First-principles data

MACE-MPA-0 (machine-learned potential) run on CsZnBiF6 in P312, No. 149, -1% biaxial strain in the (10-10) plane finished: energy relative to the unstrained cell = 0.392 meV/atom, mean in-plane stress, positive in tension = -0.276 GPa
PET-MAD-S 1.6+D3(BJ) (machine-learned potential) run on K2PtSe2 in Immm, No. 71, +1.5% shear strain between [100] and [010] finished: energy relative to the unstrained cell = 0.428 meV/atom, shear stress = 0.352 GPa
r2SCAN+rVV10 run on KAuC2 in P42/mmc, No. 131, -2.4% biaxial strain in the (001) plane finished: energy relative to the unstrained cell = 22.38 meV/atom, mean in-plane stress, positive in tension = -6.644 GPa
SevenNet-0 (machine-learned potential) run on Sr2CuInO3S in P4/nmm, No. 129, +0.8% biaxial strain in the (001) plane finished: energy relative to the unstrained cell = 0.964 meV/atom, mean in-plane stress, positive in tension = 1.143 GPa
DFT-LDA run on Ga2PSb in R3m, +1.2% biaxial strain in the (0001) plane finished: energy relative to the unstrained cell = 3.111 meV/atom, mean in-plane stress, positive in tension = 1.692 GPa
r²SCAN run on Ca3ZnO4 in Cmmm, No. 65, -0.8% uniaxial strain along [001] finished: energy relative to the unstrained cell = 0.370 meV/atom, uniaxial stress, positive in tension = -1.192 GPa
r²SCAN run on ordered Cd0.2Mg0.8O in I-4m2, No. 119, +2.25% shear strain between [001] and [100] finished: energy relative to the unstrained cell = 1.213 meV/atom, shear stress = 1.366 GPa
r2SCAN+D3(BJ) run on CdI2-type SiS2 in P-3m1, +3% biaxial strain in the (0001) plane, other dimensions held finished: energy relative to the unstrained cell = 24.74 meV/atom, mean in-plane stress, positive in tension = 6.814 GPa
r²SCAN run on MgY4Se7 in Cm, No. 8, +3% uniaxial strain along [010] (remark: doubtful: the cells may differ in a second way, such as a distortion that only some of them made, so their differences needn't come from the stated change) finished: energy relative to the unstrained cell = 8.299 meV/atom, uniaxial stress, positive in tension = 3.261 GPa
r²SCAN run on ordered In0.5Ga0.5P0.5As0.5 in R3m, No. 160, -4.5% biaxial strain in the (0001) plane finished: energy relative to the unstrained cell = 49.87 meV/atom, mean in-plane stress, positive in tension = -7.820 GPa
MACE-MPA-0 (machine-learned potential) run on Pd2PtSn in P4/mmm, -3% biaxial strain in the (001) plane finished: energy relative to the unstrained cell = 20.39 meV/atom, mean in-plane stress, positive in tension = -6.866 GPa
Stillinger-Weber (force field) run on ordered Hg0.8Cd0.2Se0.4Te0.6 in Imm2, No. 44, -1% biaxial strain in the (010) plane finished: energy relative to the unstrained cell = 1.417 meV/atom, mean in-plane stress, positive in tension = -0.720 GPa
r2SCAN+rVV10 run on Mg2Al2Te4Se in P-3m1, No. 164, -1% uniaxial strain along [1-100] finished: energy relative to the unstrained cell = 0.582 meV/atom, uniaxial stress, positive in tension = -0.654 GPa
r2SCAN-L run on ordered Ge0.3Si0.7 in R3m, No. 160, +0.75% biaxial strain in the (0001) plane finished: energy relative to the unstrained cell = 0.981 meV/atom, mean in-plane stress, positive in tension = 1.556 GPa
optB88-vdW run on Hf3S3SeTe2 in P31m, +1.12% shear strain between [11-20] and [0001] finished: energy relative to the unstrained cell = 0.094 meV/atom, shear stress = 0.106 GPa
SG4 run on ordered In0.5Ga0.5As0.75Sb0.25 in P3m1, No. 156, +1.6% uniaxial strain along [1-100] finished: energy relative to the unstrained cell = 1.464 meV/atom, uniaxial stress, positive in tension = 1.110 GPa